Computed values

[r²SCAN] SrRh2 (P63/mmc): Sr 4d contribution to N(EF) in states per eV per Sr atom = 0.19, Rh 4d contribution to N(EF) in states per eV per Rh atom = 0.88